DFT results

## ZnInGaO4 in R3m, rhombohedral, W on the In site, ordered model, charge +2, 1 unpaired electron
r²SCAN results
W displacement from the ideal lattice site: 0.07 Å